Computed values

compound & space group & method & remark & top optical phonon [cm-1] \\
\hline
LiBrF6 & R-3m & DFT-PBEsol & without LO-TO splitting & 567 \\
Au2CuSbS4 & I-42m & PET-MAD-S 1.6 (machine-learned potential) & without LO-TO splitting & 297 \\